Simulation summary

Crystal; Case; Method; Remark; Ge-O distance at the transition state (a bond that the reaction forms) [Å]; N-H distance at the transition state (a bond that the reaction forms) [Å]; Ge-H distance at the transition state (a bond that the reaction forms) [Å]; O-H distance at the transition state (a bond that the reaction breaks) [Å]; N-H distance at the transition state (a bond that the reaction breaks) [Å]; Ge-Ge distance at the transition state (a bond that the reaction breaks) [Å]
H-covered Ge(111) with one adatom bound to each topmost Ge; "etch step (*Ge)2Ge(OH)2 + H2O(g) + NH3(g) → (*Ge)Ge(OH)3 + *GeH + NH3(g) (H2O breaking the Ge-Ge back bond, with NH3 as the proton's relay; once the site has reacted with 1 H2O), 1.25 nm² cell"; r²SCAN+rVV10; the saddle covers only a later part of the step; 1.80; 1.01; 1.66; 2.29; 1.62; 3.94